Computed values

## Co5Al4Ge (P4/mmm)
r2SCAN results
magnetic moment: 0.0 μB per atom

## Sr7Al3N2 (Cmmm)
r2SCAN results
magnetic moment: 0.0 μB per atom

## Nb3Mn5Co3Al (No. 156)
r2SCAN results
magnetic moment: 0.0 μB per atom

## Cu2Mg(PO4)2 (No. 1)
r2SCAN results
magnetic moment: 0.0 μB per atom

## Pd(AsF6)2 (No. 2)
r2SCAN+rVV10 results
magnetic moment: 0.0 μB per atom

## ZrCrMn (No. 6)
r2SCAN results
magnetic moment: 0.0 μB per atom

## Na2CuV2O4F6·2H2O (No. 14)
r2SCAN+U results
magnetic moment: 0.0 μB per atom

## Ba8Sn2P (No. 12)
r2SCAN results
magnetic moment: 0.0 μB per atom

## Ba5Au (No. 8)
r2SCAN results
magnetic moment: 0.1 μB per atom

## MnAsO2At (No. 11)
r2SCAN results
magnetic moment: 0.0 μB per atom

## Sc4Mg3Bi (C2/m)
r2SCAN results
magnetic moment: 0.0 μB per atom

## Ti19Se20 (P1)
r2SCAN results
magnetic moment: 0.0 μB per atom

## GdPdSbO6 (No. 149)
r2SCAN results
magnetic moment: 0.8 μB per atom

## GaAm3O6 (No. 36)
r2SCAN results
magnetic moment: 1.8 μB per atom

## FeGeOSe (No. 29)
r2SCAN+rVV10 results
magnetic moment: 0.0 μB per atom

## Sc3MnC4 (Immm)
r2SCAN results
magnetic moment: 0.0 μB per atom

## CaRhO3 (No. 11)
r2SCAN results
magnetic moment: 0.2 μB per atom

## Ni4PdPt (No. 47)
r2SCAN results
magnetic moment: 0.7 μB per atom

## Ti2AuGa (No. 123)
r2SCAN results
magnetic moment: 0.5 μB per atom

## LaYIn3 (No. 63)
r2SCAN results
magnetic moment: 0.1 μB per atom

## Rb3Ce2ThS6 (No. 12)
r2SCAN+rVV10 results
magnetic moment: 0.0 μB per atom

## Y3CoNi2 (No. 123)
r2SCAN results
magnetic moment: 0.0 μB per atom

## Ni4InSe8 (No. 216)
r2SCAN results
magnetic moment: 0.2 μB per atom

## Sc3Co2Cu (P4/mmm)
r2SCAN results
magnetic moment: 0.2 μB per atom